When NiIrGe2 in Pmc21 is calculated with r²SCAN, the 4p orbital population per Ge atom (occupied states) is 2.8 and the band center ε_4p − EF of occupied Ge states is -4.18 eV. We ran r2SCAN+rVV10 on Ba2SbO2SBr in P21/m and found that its 2p orbital population per O atom (occupied states) is 5.2, its occupied O 2p band center relative to the valence band maximum is -2.29 eV, its 3p orbital population per S atom (occupied states) is 5.1, its occupied S 3p band center relative to the valence band maximum is -1.17 eV, its 4p orbital population per Br atom (occupied states) is 5.7 and its occupied Br 4p band center relative to the valence band maximum is -1.93 eV.